DFT results

| Crystal | Space group | Theory | Remark | Result |
|---|---|---|---|---|
| yttrium sesquiselenide | C2/c, monoclinic | PET-MAD-S 1.6 (machine-learned potential) | - | Voigt–Reuss–Hill shear modulus 29.83 GPa; modulus of elasticity (Hill average) 73.11 GPa; νH 0.225; longitudinal sound velocity vl (polycrystalline) 4.197 km s⁻¹; polycrystalline shear wave velocity 2.499 km s⁻¹; elastic-constant Debye temperature TD 268.6 K |
| CdGePSb | I2_12_12_1, orthorhombic | PET-OMat-S+D3(BJ) (machine-learned potential) | - | Voigt–Reuss–Hill shear modulus 21.46 GPa; modulus of elasticity (Hill average) 56.73 GPa; νH 0.322; longitudinal sound velocity vl (polycrystalline) 3.930 km s⁻¹; polycrystalline shear wave velocity 2.014 km s⁻¹; elastic-constant Debye temperature TD 225.2 K |
| indium aluminum nitride (InAl6N7) | R3m, rhombohedral | PET-OMat-S+D3(BJ) (machine-learned potential) | - | Voigt–Reuss–Hill shear modulus 113.2 GPa; modulus of elasticity (Hill average) 282.1 GPa; single-crystal elastic constant C11 358.8 GPa; single-crystal elastic constant C12 109.1 GPa; single-crystal elastic constant C13 77.46 GPa; single-crystal elastic constant C33 423.4 GPa |
| yttrium titanium indium carbide (YTi2InC) | P4/mmm, tetragonal | PET-OMat-S (machine-learned potential) | - | Voigt–Reuss–Hill shear modulus 78.85 GPa; modulus of elasticity (Hill average) 191.7 GPa; single-crystal elastic constant C11 247.1 GPa; single-crystal elastic constant C12 76.88 GPa; single-crystal elastic constant C13 35.45 GPa; single-crystal elastic constant C33 227.2 GPa |
| calcium zinc aluminum silicide (CaZn2AlSi) | I-4m2, tetragonal | SevenNet-0 (machine-learned potential) | - | Voigt–Reuss–Hill shear modulus 15.80 GPa; modulus of elasticity (Hill average) 43.83 GPa; single-crystal elastic constant C11 75.96 GPa; single-crystal elastic constant C12 51.47 GPa; single-crystal elastic constant C13 57.89 GPa; single-crystal elastic constant C33 108.8 GPa |
| tungsten titanium carbide (WTiC2) | Amm2, orthorhombic | PET-OMat-S (machine-learned potential) | - | Voigt–Reuss–Hill shear modulus 146.1 GPa; modulus of elasticity (Hill average) 372.5 GPa; νH 0.275; longitudinal sound velocity vl (polycrystalline) 6.843 km s⁻¹; polycrystalline shear wave velocity 3.811 km s⁻¹; elastic-constant Debye temperature TD 576.0 K |
| intermetallic Ti6MoW3Al2 | I4mm, tetragonal | PET-OMat-S (machine-learned potential) | - | Voigt–Reuss–Hill shear modulus 36.53 GPa; modulus of elasticity (Hill average) 101.1 GPa; highest Γ-point phonon frequency of the simulation cell 318.1 cm⁻¹; energy relative to the composition-weighted average of Ti3Mo2Al and Ti3W2Al in their P4/mmm forms 1.984 meV atom⁻¹; νH 0.384; longitudinal sound velocity vl (polycrystalline) 4.789 km s⁻¹ |
| MgGeP2 | I-42d | r2SCAN | - | Voigt–Reuss–Hill shear modulus 35.73 GPa; modulus of elasticity (Hill average) 92.04 GPa; single-crystal elastic constant C11 113.8 GPa; single-crystal elastic constant C12 51.48 GPa; single-crystal elastic constant C13 59.04 GPa; single-crystal elastic constant C33 88.05 GPa |
| BaMgH2O2At2 | Cm, monoclinic | PET-MAD-S 1.6+D3(BJ) (machine-learned potential) | doubtful: it relaxed to a cell whose proportions differ from the given one's by over 8% | Voigt–Reuss–Hill shear modulus 6.79 GPa; modulus of elasticity (Hill average) 18.37 GPa; νH 0.353; longitudinal sound velocity vl (polycrystalline) 2.350 km s⁻¹; polycrystalline shear wave velocity 1.121 km s⁻¹; elastic-constant Debye temperature TD 130.8 K |
| intermetallic Au4Ag | I4/mmm, tetragonal | EAM (force field) | - | Voigt–Reuss–Hill shear modulus 29.82 GPa; modulus of elasticity (Hill average) 83.88 GPa; single-crystal elastic constant C11 203.3 GPa; single-crystal elastic constant C12 110.2 GPa; single-crystal elastic constant C13 137.6 GPa; single-crystal elastic constant C33 166.9 GPa |
| intermetallic Sc3HfZr2Ir6 | C2/m, monoclinic | PET-MAD-S 1.6 (machine-learned potential) | - | Voigt–Reuss–Hill shear modulus 56.60 GPa; modulus of elasticity (Hill average) 152.2 GPa; highest Γ-point phonon frequency of the simulation cell 255.5 cm⁻¹; energy relative to the composition-weighted average of ScHfIr2 and ScZrIr2 in their Cmmm forms -0.202 meV atom⁻¹; νH 0.344; longitudinal sound velocity vl (polycrystalline) 4.246 km s⁻¹ |
| intermetallic TiFe4Pd | F-43m, cubic | EAM (force field) | - | Voigt–Reuss–Hill shear modulus 79.78 GPa; modulus of elasticity (Hill average) 210.3 GPa; single-crystal elastic constant C11 283.7 GPa; single-crystal elastic constant C12 146.8 GPa; single-crystal elastic constant C44 88.38 GPa; νH 0.318 |
| Cd4SSeTe2 | R3m, rhombohedral | Stillinger-Weber (force field) | - | Voigt–Reuss–Hill shear modulus 25.10 GPa; modulus of elasticity (Hill average) 64.15 GPa; single-crystal elastic constant C11 81.97 GPa; single-crystal elastic constant C12 31.10 GPa; single-crystal elastic constant C13 29.35 GPa; single-crystal elastic constant C33 90.27 GPa |
| intermetallic HfIrGa5 | P4/mmm, tetragonal | PET-OMat-S (machine-learned potential) | - | Voigt–Reuss–Hill shear modulus 44.71 GPa; modulus of elasticity (Hill average) 118.6 GPa; single-crystal elastic constant C11 181.1 GPa; single-crystal elastic constant C12 61.13 GPa; single-crystal elastic constant C13 88.76 GPa; single-crystal elastic constant C33 187.4 GPa |
| zinc cadmium antimonide (ZnCdSb4) | Pc, monoclinic | PET-OMat-S (machine-learned potential) | - | Voigt–Reuss–Hill shear modulus 16.14 GPa; modulus of elasticity (Hill average) 41.62 GPa; highest Γ-point phonon frequency of the simulation cell 179.4 cm⁻¹; energy relative to the composition-weighted average of ZnSb2 and CdSb2 in their Pna21 forms 4.256 meV atom⁻¹; νH 0.289; longitudinal sound velocity vl (polycrystalline) 3.212 km s⁻¹ |
| Na2Li2Zn2SeS3 | Cm, monoclinic | PBEsol | - | Voigt–Reuss–Hill shear modulus 23.70 GPa; modulus of elasticity (Hill average) 59.67 GPa; highest Γ-point phonon frequency of the simulation cell 459.3 cm⁻¹; energy relative to the composition-weighted average of NaLiZnSe2 and NaLiZnS2 in their P3m1 forms 16.29 meV atom⁻¹; νH 0.259; longitudinal sound velocity vl (polycrystalline) 4.713 km s⁻¹ |
| In2Ga2As3Sb | P3m1 | PET-OMat-S (machine-learned potential) | - | Voigt–Reuss–Hill shear modulus 23.91 GPa; modulus of elasticity (Hill average) 61.31 GPa; single-crystal elastic constant C11 75.86 GPa; single-crystal elastic constant C12 32.14 GPa; single-crystal elastic constant C13 27.20 GPa; single-crystal elastic constant C33 98.99 GPa |
| Al3PAs2 | Cmc21 | GFN1-xTB (tight binding) | - | Voigt–Reuss–Hill shear modulus 31.69 GPa; modulus of elasticity (Hill average) 82.31 GPa; νH 0.299; estimated Vickers hardness (empirical correlation) 4.785 GPa; longitudinal sound velocity vl (polycrystalline) 5.724 km s⁻¹; polycrystalline shear wave velocity 3.066 km s⁻¹ |
| In4S4TeSe | Imm2, orthorhombic | PET-OMAD-S (machine-learned potential) | - | Voigt–Reuss–Hill shear modulus 10.55 GPa; modulus of elasticity (Hill average) 26.55 GPa; highest Γ-point phonon frequency of the simulation cell 334.6 cm⁻¹; energy relative to the composition-weighted average of In2S2Te and In2S2Se in their I41md forms -0.160 meV atom⁻¹; νH 0.259; longitudinal sound velocity vl (polycrystalline) 2.754 km s⁻¹ |
| EuIrGe2 | R-3m | PBEsol | doubtful: differences from other cells or methods may come from unequal k-meshes, smearings or other settings | Voigt–Reuss–Hill shear modulus 34.72 GPa; modulus of elasticity (Hill average) 93.25 GPa; single-crystal elastic constant C11 208.3 GPa; single-crystal elastic constant C12 114.8 GPa; single-crystal elastic constant C13 62.55 GPa; single-crystal elastic constant C33 96.27 GPa |
| lutetium(III) selenide | C2/m, monoclinic | r2SCAN | - | Voigt–Reuss–Hill shear modulus 34.21 GPa; modulus of elasticity (Hill average) 83.04 GPa; νH 0.214; longitudinal sound velocity vl (polycrystalline) 3.610 km s⁻¹; polycrystalline shear wave velocity 2.178 km s⁻¹ |
| Mg3CdB8 | P6/mmm | MACE-MPA-0 (machine-learned potential) | - | Voigt–Reuss–Hill shear modulus 88.45 GPa; modulus of elasticity (Hill average) 225.8 GPa; single-crystal elastic constant C11 383.9 GPa; single-crystal elastic constant C12 112.1 GPa; single-crystal elastic constant C13 60.81 GPa; single-crystal elastic constant C33 300.3 GPa |
| In2AlPSb2 | Cm | PET-OMat-S (machine-learned potential) | - | Voigt–Reuss–Hill shear modulus 25.44 GPa; modulus of elasticity (Hill average) 64.77 GPa; νH 0.273; estimated Vickers hardness (empirical correlation) 3.841 GPa; longitudinal sound velocity vl (polycrystalline) 4.121 km s⁻¹; polycrystalline shear wave velocity 2.302 km s⁻¹ |
| manganese iron hafnium antimonide (Mn2FeHf3Sb6) | P-31m, trigonal | SevenNet-0 (machine-learned potential) | - | Voigt–Reuss–Hill shear modulus 24.45 GPa; modulus of elasticity (Hill average) 65.74 GPa; highest Γ-point phonon frequency of the simulation cell 192.6 cm⁻¹; energy relative to the composition-weighted average of MnHfSb2 and FeHfSb2 in their P-3m1 forms 23.63 meV atom⁻¹; νH 0.344; longitudinal sound velocity vl (polycrystalline) 3.413 km s⁻¹ |